Formula & Space group & Case & Theory & Remark & Result \\
\hline
wolframite indium orthotantalate & - & +0.75% shear strain between [100] and [010] & AM05 & - & strain energy 0.149 meV/atom; shear stress 0.515 GPa \\
copper germanium selenide & Cc & +2.4% shear strain between [100] and [010] & PET-OMat-S (machine-learned potential) & - & strain energy 1.107 meV/atom; shear stress 0.665 GPa \\
Na$_{5}$CuN$_{2}$ & I4/mmm & +0.5% uniaxial strain along [001] & MACE-MPA-0 (machine-learned potential) & - & strain energy 0.157 meV/atom; stress along the uniaxial loading direction (positive for tension) 0.425 GPa \\
Co$_{2}$NiAl & Fm$\bar{3}$m & +0.8% uniaxial strain along [111] & SCAN & doubtful & strain energy 0.712 meV/atom; stress along the uniaxial loading direction (positive for tension) 3.362 GPa \\
rhombohedral potassium niobium oxide & - & -4.5% biaxial strain in the (11-20) plane, other dimensions held & PET-OMAD-S (machine-learned potential) & - & strain energy 62.19 meV/atom; average in-plane stress (σ$_{xx}$ + σ$_{yy}$)/2 (tensile > 0) -20.33 GPa \\
AgSe$_{2}$O$_{5}$ & C2/c & -3% biaxial strain in the (001) plane & r2SCAN+D3(BJ) & - & strain energy 6.071 meV/atom; average in-plane stress (σ$_{xx}$ + σ$_{yy}$)/2 (tensile > 0) -2.019 GPa \\
TiCr2AlC2 & P63/mmc & -1% uniaxial strain along [0001] & MACE-MPA-0 (machine-learned potential) & - & strain energy 0.801 meV/atom; stress along the uniaxial loading direction (positive for tension) -2.403 GPa \\
TaTiMn$_{4}$B$_{2}$ & Amm2 & +0.8% uniaxial strain along [100] & CHGNet 0.3.0 (machine-learned potential) & doubtful: it relaxed to a cell whose proportions differ from the given one's by over 8% & strain energy 0.290 meV/atom; stress along the uniaxial loading direction (positive for tension) 1.162 GPa \\
ordered CdS$_{0.75}$Se$_{0.25}$ & Pm & +3% shear strain between [100] and [001] & CHGNet 0.3.0+D3(BJ) (machine-learned potential) & - & strain energy 0.421 meV/atom; shear stress 0.162 GPa \\
Sr$_{2}$ZrPt$_{3}$Sb$_{4}$ & P$\bar{4}$m2 & +2.4% biaxial strain in the (001) plane, other dimensions held & CHGNet 0.3.0 (machine-learned potential) & doubtful: it relaxed to a cell whose proportions differ from the given one's by over 8% & strain energy 12.01 meV/atom; average in-plane stress (σ$_{xx}$ + σ$_{yy}$)/2 (tensile > 0) 3.166 GPa \\
HTT La$_{2}$NiO$_{4}$ & - & +4.5% uniaxial strain along [001], other dimensions held & r2SCAN & not the ground state; doubtful: two programs disagree under PBEsol & strain energy 21.71 meV/atom \\
Ti$_{3}$Cu & Pm$\bar{3}$m & +1% biaxial strain in the (110) plane, other dimensions held & SevenNet-0 (machine-learned potential) & - & strain energy 2.318 meV/atom; average in-plane stress (σ$_{xx}$ + σ$_{yy}$)/2 (tensile > 0) 2.336 GPa \\
niobium(IV) carbide & P$\bar{6}$m2 & -1.6% uniaxial strain along [0001] & SevenNet-0 (machine-learned potential) & - & strain energy 4.503 meV/atom; stress along the uniaxial loading direction (positive for tension) -7.557 GPa \\
Fe$_{5}$CoNi$_{2}$ & I4/mmm & -2% biaxial strain in the (001) plane & MACE-MPA-0 (machine-learned potential) & - & strain energy 5.559 meV/atom; average in-plane stress (σ$_{xx}$ + σ$_{yy}$)/2 (tensile > 0) -4.102 GPa \\
Ga$_{6}$TeSe$_{2}$S$_{3}$ & P3m1 & +0.5% uniaxial strain along [1-100] & r2SCAN+D3(BJ) & - & strain energy 0.147 meV/atom; stress along the uniaxial loading direction (positive for tension) 0.502 GPa \\
PdAgCuO4 & Imma & +1% biaxial strain in the (001) plane & MACE-MPA-0 (machine-learned potential) & - & strain energy 0.693 meV/atom; average in-plane stress (σ$_{xx}$ + σ$_{yy}$)/2 (tensile > 0) 0.868 GPa \\